Within r2SCAN meta-GGA, MoCrAl$_3$Si (No. 5) is found to have a formation energy of -0.21 eV/atom. Sr$_3$BrCl$_5$ (No. 12) was studied in r²SCAN+rVV10, where its formation energy equals -2.76 eV/atom. CuNbSe$_2$ (No. 58) was studied in r²SCAN+rVV10, where its formation energy equals -0.72 eV/atom. BaYHO$_2$ (No. 154) was studied in r2SCAN meta-GGA, where its formation energy equals -2.66 eV/atom. ZnMn₃B₄ (Pmmm, No. 47) was studied in r2SCAN meta-GGA, where its formation energy equals -0.31 eV/atom. sodium disilicate (No. 13) was studied in r2SCAN meta-GGA, where its formation energy equals -2.71 eV/atom. In experiments on Na2Si2O5 (SOL-A), the formation enthalpy is -590.36 kcal/mol (298 K). MgRhSb (No. 216) was studied in r²SCAN+rVV10, where its formation energy equals -0.56 eV/atom. ZrW2O8 (P-1) was studied in r²SCAN+rVV10, where its formation energy equals -2.64 eV/atom. Within r2SCAN meta-GGA, Ta$_{21}$Se$_4$S$_3$ (No. 8) is found to have a formation energy of -0.38 eV/atom. MgBeTe$_2$ (No. 92) was studied in r²SCAN+rVV10, where its formation energy equals -0.66 eV/atom. Within HSE06 hybrid DFT, Bi$_2$Si$_3$O$_9$ (No. 176) is found to have a formation energy of -2.32 eV/atom. Within HSE06 hybrid DFT, Cu₃₁DyO₄₈ (R3, No. 146) is found to have a formation energy of -0.34 eV/atom. Ir$_2$Sn$_4$GeSi (No. 4) was studied in DFT-LDA, where its formation energy equals -0.24 eV/atom. Sr$_6$Mn$_2$TiGe$_3$O$_{18}$ (No. 99) was studied in r2SCAN meta-GGA, where its formation energy equals -2.67 eV/atom. V$_2$W$_3$O$_{14}$ (No. 166) was studied in r²SCAN+U+rVV10, where its formation energy equals -2.11 eV/atom. Within r2SCAN meta-GGA, KBa$_6$GdZr$_2$Ti$_6$O$_{24}$ (No. 8) is found to have a formation energy of -3.40 eV/atom.